[r2SCAN + T-matrix and Boltzmann transport] BN (space group F-43m), Fe on B's site, charge -2, 3 unpaired electrons, no free-carrier scattering, 1e20 defects/cm³ (remark: this method missed its lab check on dopants that give free carriers; leaves out scattering by the defect's spin or reorientation): average phonon-defect relaxation rate 1/τ at 3 THz, mass mismatch only = 0.34 ns⁻¹, average phonon-defect relaxation rate 1/τ at 4 THz, mass mismatch only = 1.3 ns⁻¹, average phonon-defect relaxation rate 1/τ at 6 THz, mass mismatch only = 12 ns⁻¹, average phonon-defect relaxation rate 1/τ at 8 THz, mass mismatch only = 120 ns⁻¹, average phonon-defect relaxation rate 1/τ at 12 THz, mass mismatch only = 160 ns⁻¹, average phonon-defect relaxation rate 1/τ at 16 THz, mass mismatch only = 69 ns⁻¹
[rev-vdW-DF2] HI adsorbed on Mo(110) already carrying 5.3 I adatoms per square nanometre, simulation cell of 1.12 nm² in the surface plane (remark: this method missed its lab check on clean surfaces): adsorption energy ΔE_ads (exothermic negative) = -0.56 eV
[ωB97M(2) with measured sublimation enthalpies] reaction Pt(acac)2(g) + 3/2 SiH(CH3)3(g) → Pt(s) + 3/2 SiH3OC(CH3)(CHC(CH3)(O))(g) + 1/2 CH3C(CH2)OH(g) + 5/2 C2H4(g) + 1/2 HCHO(g), acac: acetylacetonate (remark: the same calculation in ωB97M-V missed its lab check): change in enthalpy on reaction, ΔH, at 298 K = 2.91 eV
[optB88-vdW on rev-vdW-DF2 geometries] bare Al(111), ordered monolayer of the sulfonic acid C18H38O3S (R-SO3H → RSO3* + ½ H2, R = octadecyl), 4.84 molecules per nm², 1 per cell (remark: not checked against measurements; noisy by about 0.05 eV): work function of the unfunctionalized surface = 4.26 eV
[PBEsol ΔSCF on r2SCAN+rVV10 geometries] bare amorphous Al2O3, surface Al atom (bonded to 4 O, and to P of the adsorbate; 1.2 Å below the adsorbate-free surface's top heavy atom) beside intact adsorbed PH3, coverage 0.90 per nm² (remark: its lab check passed, but had no case like this; one small patch, and a learned potential made the glass): Al 2p3/2 chemical shift referenced to the substrate's own Al 2p3/2 line = 0.22 eV
[r2SCAN+rVV10] clean MgO(100), band of the C-H stretch of CH3 bonded to N (the 3rd highest in wavenumber of 3 such; 2 modes per cell) at the reacting site after the step SiMe3(NMe2) → SiMe3* + NMe2*, lateral cell size 1.4 nm² (remark: not checked against measurements; the product may have lower forms): absolute IR intensity A per cell (E-field perpendicular to the surface) = 60 km/mol
[GGA-PBEsol] Cu (space group Fm-3m), foreign Zn atom on the (100) crystal face, unreconstructed vicinal (9 -1 1) surface, steps along [011], terrace width 11.4 Å, one Zn per 7.6 Å of step length, Zn substituting for a surface-layer Cu atom at the foot of the step (remark: converged only to about 0.04 eV): work function change relative to the clean surface = -0.01 eV
[HSE06-D3(BJ)//r2SCAN+rVV10] (101) surface of α-cristobalite SiO2 with 4.9 Q³ silanols per nm², reaction Zn-O-H* + AlMe3 → Zn-O-AlMe2* + CH4 (next cycle's ligand exchange; following O-H* + ZnMe2 → O-ZnMe* + CH4 and then O-ZnMe* + H2O → O-Zn(OH)* + CH4; the grafted Zn is bonded to one O and one OH of the surface), periodic cell with a 1.63 nm² cross section: position of the reacted slab's lowest empty electronic state relative to E_vac after release of any product gas = -1.66 eV
[HSE06 on r2SCAN geometries] a-InGaZnO (In:Ga:Zn = 2:3:1), Ga atom (bonded to 4 O; to 5 O without the defect; 3.90 Å from the defect) at an O vacancy holding one H (charge +1; as H on metal; the missing O was bonded to 1 In, 1 Ga and 2 Zn; nearest metals Zn at 1.9 Å, Zn at 2.0 Å, Ga at 2.1 Å, In at 2.4 Å and In at 3.3 Å) (remark: such values missed their lab check; a learned potential made the glass): C_Q(⁷¹Ga) = -5.5 MHz
[r²SCAN] near-interface V_Ga for Si3N4 on polar-face Al0.25Ga0.75N, 5.8 Å into the Al0.25Ga0.75N from interface 1, the metal face, (0001), of Al0.25Ga0.75N against Si3N4, site bonded to 4 N (remark: one site in one model; one charge is only metastable; a broken-symmetry spin state; the same calculation in HSE06 missed its lab check): thermodynamic charge-state transition energy (+1/0) from the valence band top of Al0.25Ga0.75N = -0.63 eV
[PBEsol on HSE06 geometries] hexagonal La2O3 (space group P-3m1), Hf on La's site next to a vacancy of La, charge +1, spin 1/2, about C1 symmetry, nucleus: La with 7 O at 2.26 to 2.81 Å, 3.35 Å from the atom with the most spin (remark: a lower, rearranged state exists; the isotropic part lacks core polarization): ¹³⁹La Fermi contact hyperfine coupling = 9.28 MHz, anisotropic ¹³⁹La hyperfine coupling constant b (A∥ = a + 2b) = 14.9 MHz
[HISS] V_O–H complex near the a-HfO2/a-Al2O3 interface, 0.1 angstroms inside the Al2O3 (amorphous) from interface 1 (remark: one site in one model; a metastable level in HSE06; the same calculation in HSE06 missed its lab check): defect level (0/-1) above EV of a-HfO2 = 5.24 eV
[TASK] interstitial O near the interface of amorphous Al2O3 on amorphous InGa3Zn2O8, 0.2 Å into the amorphous InGa3Zn2O8 from interface 1, bonded to 1 O at charge +2, bonded to 2 Ga + 2 Zn at charge -2 (remark: one site in one model; shallow levels aren't counted; includes a wider rearrangement of the stack; its depth differs with its charge): stable charge state at the a-InGa3Zn2O8 VBM = 2 e, stable charge state at the CBM of amorphous InGa3Zn2O8 = -2 e
[HSE] H interstitial in the interfacial region of Al2O3 on In-terminated (001) InP, 9.1 Å into the InP from interface 1, the upper cation-terminated (001) face of InP against Al2O3, bonded to 1 P at charge +1, bonded to 1 In at charge -1 (remark: one site in one model): net spin magnetic moment in charge state 0 = 1 μB, shortest interatomic distance from the H atom to a bonded neighbour, P, charge state 0 = 1.455 Å, q_IAO(H), charge state 0 = -0.01 e, peak single-atom spin from Hirshfeld population analysis, on In, in the 0 charge state = 0.34 μB
[r²SCAN] a-InGaZnO (In:Ga:Zn = 1:1:4), In atom (bonded to 5 O; to 6 O without the defect; 3.95 Å from the defect) at interstitial H (charge -1; as H on metal; nearest metals Zn at 1.9 Å, In at 1.9 Å, Zn at 2.2 Å, Zn at 2.5 Å and Zn at 3.2 Å) (remark: not checked against measurements; a learned potential made the glass; usually not the lowest form at this charge; includes a lasting rearrangement of the glass; without the cell's charged background, about 0.2 eV higher per unit of positive charge; with the core hole its sign may differ): initial-state ΔBE(In 1s) vs. the In mean in the defect-free film = 0.01 eV, In 1s binding energy shift in the initial-state approximation, relative to the same atom without the defect = -0.06 eV
[rev-vdW-DF2//r2SCAN+rVV10] Y2O3(111) (bixbyite, Ia-3, fluorinated surface, 3.1 F/nm²), reaction YH3* → Y vacancy + YH3(g) at a top Y atom (originally bonded to 3 O and 3 F), lateral cell area of 1.94 nm² (remark: not checked against measurements): energy cost of releasing the etch product from the surface into the gas phase = 8.14 eV